{"formula": "the first intermediate in the aqueous oxidation of the Al-Sb bond of Al(OH)2(H2O)-SbH2 (a cluster model of AlSb) by H2O2", "case": "3 further explicit waters, etchant at 1 mol/L, multistep oxidation; at this point: with the bond whole and a new group other than water on the metal", "xc": "B3LYP-D4/C-PCM", "Al–Sb_LG distance (LG: leaving group) [Å]": 2.692}
{"formula": "H interstitial at the SiO2/Si0.75Ge0.25(110) interface (Si0.75Ge0.25 strained to Si)", "case": "0.1 Å into the Si0.75Ge0.25 from interface 2, bonded to 1 O at charge +1, bonded to 1 Si at charge -1, Fermi level at the VBM of Si0.75Ge0.25, against H2 molecules", "xc": "r2SCAN", "remark": "one site in one model; its depth differs with its charge; not checked against measurements", "formation energy of the +1 charge state [eV]": 0.90}
{"formula": "CH2CH2OH adsorbed on Mo(110) precovered with 5.3 Br per nm²", "case": "1.12 nm² cell", "xc": "rev-vdW-DF2", "remark": "the layer rearranges into a higher form than its reference, and a lower one may exist", "q_ads (Bader) [e]": -0.45, "change in surface work function after adsorption [eV]": -0.47, "highest adsorbate normal-mode frequency (harmonic approximation) [1/cm]": 3595}
{"formula": "substitutional N on the O site in amorphous In-Zn-O (In:Zn = 2:1)", "case": "O site originally coordinated by four In atoms at 2.07, 2.15, 2.23 and 2.52 Å", "xc": "DD-PBE0", "remark": "a learned potential made the glass; not checked against measurements, and a related check on crystals missed; one site in one model", "trap depth Ec − Et (1-/1+) [eV]": 0.46, "trap level Et − Ev (1-/1+) [eV]": 2.17}
{"formula": "amorphous oxide with a metal composition of In:Ga:Zn = 2:1:1", "case": "O atom (bonded to 2 In and 1 Ga; 3.39 Å from the defect) at an O vacancy (charge 0; the missing O was bonded to 3 In and 1 Ga; nearest metals In at 1.8 Å, Ga at 1.9 Å, In at 2.6 Å, In at 3.4 Å and In at 3.6 Å)", "xc": "HSE06 on r2SCAN geometries", "remark": "such values missed their lab check; a learned potential made the glass", "¹⁷O quadrupolar coupling constant C_Q [MHz]": 4.91}
{"formula": "reaction H2O* + O* → 2 OH* on Ni-terminated δ-Ni2Si(100) (axes b < a < c)", "xc": "RPBE//rev-vdW-DF2", "remark": "not checked against measurements", "reaction energy E_rxn, non-interacting separate adsorbates [eV]": -0.24}
{"formula": "gas-phase reaction Al(CH3CH(CH2)CH3)2(CH3) → AlH(CH3CH(CH2)CH3)(CH3) + CH3C(CH2)CH3", "xc": "RPBE//PBE0-D3(BJ)", "remark": "the same calculation in ωB97M-V missed its lab check on main-group barriers", "Eyring activation enthalpy at 298 K (single step) [kJ mol⁻¹]": 92.2}
{"formula": "melt-quenched Ti2ON film of about 10 Å thickness between two fcc Ir(111) crystals", "case": "mean of 3 small samples, listed from the bottom up, close-packed rows parallel, the two leads aligned", "xc": "r2SCAN + Landauer transport", "remark": "this method missed its lab check on sharp joins of pure metals; a learned potential made the glass", "AR [fΩ m²]": 6.81}
{"formula": "Cu", "sg": "Fm-3m", "case": "kink in the B step (close-packed, with a triangular microfacet) on the (111) surface, unreconstructed, from the vicinal (13 15 7) surface with kinks 8.8 Å apart and terraces 7.3 Å wide, mean over the Cu atoms with 7 neighbours within 3.03 Å", "xc": "PBEsol", "displacement u⊥ from the bulk lattice site (normal to the vicinal plane, positive outwards) [Å]": -0.12, "average bond length change relative to bulk [%]": -1.9, "mean energy of the filled d states (EF set to zero) [eV]": -2.44}
{"formula": "bare alpha-Al2O3 (0001)", "case": "Si atom (in CH3Cl2Si; bonded to C and 2 Cl, and to O of the surface) of reacted SiMeCl3 (split into CH3Cl2Si (on Al and O) and Cl (on Al)), θ = 0.73 nm⁻²", "xc": "r2SCAN ΔSCF on r2SCAN+rVV10 geometries", "remark": "not checked against measurements; other products may be lower", "core-level Si 2p3/2 binding-energy shift (relative to Si bonded to C and 3 Cl in gaseous SiMeCl3) [eV]": -1.10, "initial-state part of the Si 2p3/2 shift (relative to Si bonded to C and 3 Cl in gaseous SiMeCl3) [eV]": -0.24, "final-state (screening) part of the Si 2p3/2 shift (relative to Si bonded to C and 3 Cl in gaseous SiMeCl3) [eV]": -0.86}
{"formula": "4H-carborundum", "case": "Cr atom occupying a Si lattice site, 4H polytype, charge +1, spin 1/2, on the hexagonal site of Si, about C1 symmetry, nucleus: Si with 4 C at 1.87 to 1.91 Å, 3.11 Å from the atom with the most spin", "xc": "r2SCAN on HSE06 geometries", "remark": "the isotropic part lacks core polarization", "²⁹Si Fermi contact term [MHz]": -30.9, "axial component b of the ²⁹Si hyperfine tensor (A∥ = a + 2b) [MHz]": -2.46}
{"formula": "atomic H coadsorbed with 3.9 preadsorbed N atoms per nm² on Ru(0001)", "case": "1.02 nm² surface supercell", "xc": "optB88-vdW//rev-vdW-DF2", "remark": "the same calculation in rev-vdW-DF2 missed its lab check on clean surfaces; the search may have missed a lower arrangement of the layer", "E_form (ref. H2(g)) [eV]": -0.39, "adsorption energy difference from the bare surface (positive if weaker) [eV]": 0.16}
{"formula": "wurtzite gallium mononitride", "sg": "P6_3mc, no. 186", "case": "interstitial N, ground-state structure at each charge state q", "xc": "DD-r2SCAN", "remark": "not checked against measurements", "trap level Et − Ev (1-/0) [eV]": 2.87, "pressure coefficient of the (0/-1) transition level relative to the valence band maximum [meV/GPa]": 3, "pressure coefficient of the depth of the (0/-1) charge transition level below the conduction band edge [meV/GPa]": 35}
{"formula": "W (wolfram)", "sg": "Im-3m, no. 229", "case": "silicon impurity atoms dissolved", "xc": "RPBE on r2SCAN geometries", "remark": "the same calculation in r2SCAN missed its lab check on differences between solutes", "equilibrium activation energy for diffusion by the vacancy mechanism, relative to its most stable site [eV]": 4.69}
{"formula": "amorphous TiO2 with 4.1 OH per nm²", "case": "tricarbonyl(trimethylenemethane)ruthenium adsorbed on a full inhibitor layer of aniline (bound by aniline + OH* → C6H6N* + H2O; 2.7 per nm²), 1.46 nm² cell, gas at 10 Pa", "xc": "transition-state theory on rev-vdW-DF2//r2SCAN+rVV10", "remark": "not checked against measurements; one patch of a glass that a learned potential made; with estimated vibrations", "common logarithm of the fraction of sites occupied by the intact molecule at equilibrium at 250 °C, disregarding reactions": -6.8}
{"formula": "Pca2₁ Hf0.5Zr0.5O2 with Y on 3.12% and Ta on 3.12% of the cation sites", "case": "fully relaxed Hf15Zr15YTaO64 supercell, one special quasi-random structure", "xc": "r2SCAN+rVV10", "remark": "not checked against measurements", "BH [GPa]": 217, "GH [GPa]": 113}